Computed values

α-cristobalite SiO2(101) slab with 4.9 single Si–OH groups per square nanometer of surface, reaction O-ZrCl(OH)2* + H2O → O-Zr(OH)3* + HCl (co-reactant's ligand exchange; following O-H* + ZrCl4 → O-ZrCl3* + HCl and then O-ZrCl3* + H2O → O-ZrCl2(OH)* + HCl and then O-ZrCl2(OH)* + H2O → O-ZrCl(OH)2* + HCl; the grafted Zr is bonded to one O and one OH of the surface), 1.63 nm² surface cell | rev-vdW-DF2//r2SCAN+rVV10 (remark: not checked against measurements) | energy of adsorption of the unreacted species (exothermic taken as negative) -0.68 eV | overall reaction energy ΔE (isolated reactants → isolated products) 0.35 eV | E(adsorbed products before desorption) − E(separated reactants) -0.02 eV | ΔE_des (gaseous product) 0.36 eV